Relaxed structures from a DFT study of an O vacancy near the interface of orthorhombic HfO2(100) on amorphous SiO2

They can include metastable forms and reference structures, such as a clean host or a free molecule. Learned potentials proposed many of the starting structures, and made any amorphous part.

A reaction's end (H2Hf50O173Si37), relaxed in HSE06:
262
Lattice="11.2608 0 0 0.0512 11.2991 0 0 0 25.829" pbc="T T T"
O 9.652 7.995 0.014
O 11.17 10.236 0.042
O 6.719 1.094 0.152
O 2.875 6.026 0.168
O 4.939 7.661 0.227
O 9.278 1.931 0.291
O 0.338 6.779 0.331
O 7.242 8.866 0.259
O 4.879 4.175 0.43
O 2.45 10.936 0.384
Hf 2.4 1.852 0.939
Hf 9.078 4.138 0.944
Hf 1.09 4.971 0.948
Hf 3.55 9.318 1.103
Hf 11.264 8.589 1.197
Hf 4.621 5.898 1.297
Hf 6.811 10.7 1.262
Hf 10.427 0.629 1.43
Hf 5.883 2.812 1.358
Hf 8.203 7.408 1.405
O 4.225 1.626 1.776
O 10.861 3.733 1.847
O 8.762 10.731 1.751
O 6.549 6.229 1.909
O 1.865 8.439 1.904
O 0.944 1.115 2.442
O 2.004 3.416 2.413
O 7.672 3.353 2.421
O 5.323 10.071 2.409
O 8.862 5.617 2.57
O 9.893 7.927 2.554
O 6.466 1.041 2.721
O 3.218 5.588 2.666
O 4.171 7.892 2.662
O 10.998 10.212 2.673
O 5.296 4.018 3.041
O 0.735 6.138 2.953
O 7.486 8.674 2.969
O 3.026 10.694 3.003
O 9.77 1.653 3.101
Hf 4.596 0.533 3.593
Hf 0.249 2.859 3.606
Hf 7.052 5.113 3.635
Hf 2.438 7.311 3.627
Hf 9.235 9.696 3.706
Hf 7.922 1.847 4.021
Hf 3.4 4.06 3.995
Hf 10.283 6.294 4.009
Hf 5.646 8.583 3.98
Hf 1.271 10.86 3.97
O 3.441 1.96 4.423
O 10.279 4.246 4.519
O 1.286 8.777 4.504
O 8.103 11.128 4.524
O 5.842 6.482 4.556
O 0.514 1.303 5.005
O 9.576 8.103 5.028
O 5.057 10.346 5.008
O 7.279 3.599 5.067
O 2.773 5.838 5.138
O 1.648 3.565 5.202
O 8.428 5.861 5.213
O 10.692 10.356 5.238
O 6.161 1.355 5.305
O 3.985 8.053 5.262
O 7.031 8.911 5.593
O 4.539 4.179 5.72
O 0.195 6.525 5.714
O 2.455 11.052 5.712
O 9.145 2.065 5.753
Hf 2.305 1.805 6.25
Hf 0.105 8.618 6.241
Hf 9.048 4.106 6.281
Hf 4.613 6.263 6.284
Hf 6.832 10.917 6.26
Hf 8.139 7.516 6.537
Hf 10.326 0.645 6.584
Hf 3.641 9.638 6.595
Hf 5.835 2.942 6.685
Hf 1.375 5.127 6.659
H 6.177 5.106 7.012
H 6.292 7.037 6.988
O 1.918 8.518 7.128
O 4.112 1.716 7.156
O 10.86 4.029 7.189
O 8.66 10.808 7.151
O 0.832 1.151 7.567
O 9.896 7.929 7.614
O 5.403 10.192 7.604
O 3.18 5.609 7.71
O 7.684 3.372 7.765
O 8.552 5.753 7.791
O 11.019 10.182 7.786
O 6.511 1.14 7.934
O 1.966 3.379 7.905
O 4.227 7.952 7.854
O 0.764 6.239 8.341
O 7.537 8.593 8.301
O 9.76 1.703 8.427
O 3.077 10.78 8.36
O 5.226 3.716 8.556
Hf 9.22 9.717 8.844
Hf 4.725 0.656 8.917
Hf 0.175 2.857 8.919
Hf 6.89 5.075 8.932
Hf 2.498 7.392 8.863
Hf 10.135 6.371 9.139
Hf 1.234 10.78 9.127
Hf 5.697 8.664 9.211
Hf 7.911 1.884 9.332
Hf 3.385 3.987 9.359
O 5.656 6.513 9.548
O 1.221 8.733 9.642
O 10.24 4.314 9.789
O 8.257 11.196 9.949
O 3.491 1.919 9.989
O 0.635 1.209 10.086
O 2.708 5.806 10.25
O 9.56 8.121 10.186
O 5.17 10.419 10.176
O 10.677 10.329 10.331
O 7.268 3.677 10.417
O 8.376 5.924 10.371
O 3.894 8.147 10.504
O 6.161 1.429 10.597
O 1.585 3.524 10.601
O 6.96 8.888 10.919
O 11.236 6.519 10.972
O 9.111 2.187 11.14
O 4.626 4.283 11.058
O 2.258 10.793 11.108
Hf 4.433 6.363 11.405
Hf 0.116 8.614 11.396
Hf 2.154 1.523 11.502
Hf 9.013 4.246 11.479
Hf 6.697 10.893 11.624
Hf 9.935 0.388 11.653
Hf 1.227 5.26 11.827
Hf 8.203 7.522 11.793
Hf 5.882 3.013 12.096
O 6.356 6.347 12.09
O 1.806 8.164 12.254
Hf 3.328 9.431 12.275
O 10.818 3.973 12.486
O 0.269 1.466 12.594
O 8.425 11.014 12.553
O 3.016 5.777 12.808
O 9.864 8.141 12.844
O 3.458 0.997 12.944
O 10.96 10.265 12.897
O 8.749 5.775 12.952
O 5.146 10.338 13.025
O 6.077 1.233 13.099
O 4.598 7.701 13.127
O 1.892 3.256 13.237
O 7.449 3.774 13.198
Si 0.28 2.858 13.39
Si 6.082 7.196 13.518
O 7.271 8.233 13.501
O 4.534 3.388 13.572
Si 4.774 0.488 13.745
O 0.807 5.823 13.748
Si 10.309 9.235 13.981
Si 7.79 5.127 14.11
O 2.707 9.815 14.141
Si 2.284 6.09 14.295
Si 3.156 3.477 14.361
O 6.446 5.972 14.556
O 10.993 2.679 14.848
O 0.314 8.678 14.799
O 9.183 9.58 15.09
O 2.883 4.853 15.151
O 2.546 7.403 15.171
Si 1.883 8.885 15.151
O 4.749 0.648 15.373
O 2.84 2.317 15.449
O 8.665 4.98 15.454
O 0.379 0.296 15.956
Si 11.022 1.762 16.176
Si 4.086 1.802 16.334
O 9.477 7.344 16.42
O 5.023 3.135 16.494
O 9.471 1.558 16.577
Si 9.187 8.934 16.59
Si 9.373 5.762 16.694
O 1.806 9.505 16.665
O 10.766 5.007 17.027
Si 0.578 10.452 17.118
O 0.54 2.628 17.294
O 7.457 3.076 17.26
O 7.766 9.15 17.391
O 10.429 9.658 17.359
Si 6.001 3.582 17.699
O 3.67 1.374 17.846
Si 8.646 2.167 17.819
Si 11.03 3.806 18.094
O 6.058 5.156 18.101
O 8.592 5.562 18.077
O 0.911 11.275 18.474
O 8.003 0.959 18.659
O 9.677 3.092 18.666
Si 7.054 8.91 18.857
O 5.532 2.762 19.005
Si 7.295 5.804 18.965
O 7.273 7.374 19.248
O 5.443 9.063 19.154
Si 4.236 1.853 19.306
O 0.639 4.317 19.326
O 1.249 6.886 19.663
Si 8.413 0.086 19.948
O 7.779 9.931 19.879
Si 0.326 10.925 19.938
O 10.041 11.262 20.013
O 4.709 0.557 20.118
O 0.524 9.347 20.06
O 3.273 2.666 20.343
O 7.431 5.069 20.388
Si 1.143 5.425 20.351
O 3.065 8.71 20.37
Si 1.532 8.217 20.544
Si 4.669 8.785 20.574
O 2.619 5.097 20.88
O 0.985 0.448 21.114
O 5.061 4.353 21.186
O 7.974 0.89 21.252
O 5.176 7.442 21.325
Si 3.548 3.903 21.39
Si 4.677 0.191 21.696
Si 6.56 4.625 21.669
O 0.183 5.511 21.656
O 5.035 9.918 21.676
O 1.072 7.927 22.072
O 7.21 3.27 22.234
O 3.253 0.463 22.344
Si 7.23 1.677 22.409
Si 1.681 0.67 22.537
O 5.742 1.068 22.532
O 6.477 5.777 22.807
Si 0.452 6.618 22.815
Si 5.45 7.032 22.87
O 3.342 3.673 22.985
O 1.369 2.141 23.134
O 4.076 6.707 23.636
O 1.238 10.889 23.648
O 10.354 6.775 23.665
O 6.16 8.229 23.727
O 8.084 1.426 23.765
O 1.61 6.226 23.853
Si 2.493 2.857 24.101
Si 2.818 6.97 24.654
O 3.303 1.755 24.935
O 2.65 8.493 25.16
Si 5.865 8.694 25.228
Si 1.149 11.076 25.233
Si 7.907 1.939 25.258
Si 10.145 6.451 25.254
O 1.865 3.587 25.465
O 10.632 4.803 25.501
O 7.414 3.435 25.618
O 5.198 10.115 25.625
O 0.586 1.242 25.75
O 8.598 5.91 25.804
